With HSE06, we obtain for In<sub>2</sub>ZnTi<sub>2</sub>Zr [#139] a heat of formation of -0.2 eV atom⁻¹.

Calculations on Ti2Ag3 [C2/m] with AM05 (remark: doubtful: it includes the strain energy of another functional's geometry) yield a heat of formation of 0.1 eV atom⁻¹.